We ran r2SCAN on r2SCAN+rVV10 geometries on a free-standing (001) film of 6 cation layers cut from brookite (Pbca) TiO2 (indexed on a 9.2 × 5.4 × 5.1 Å cell, at -2% biaxial strain, bare) (remark: not checked against measurements; these methods wrongly put other TiO2 phases below rutile) and found that its energy relative to the bulk rutile (P42/mnm) phase without strain is 291.8 meV per cation and its energy of the equally strained crystal that it was cut from relative to the bulk rutile (P42/mnm) phase without strain is 1.8 meV per cation.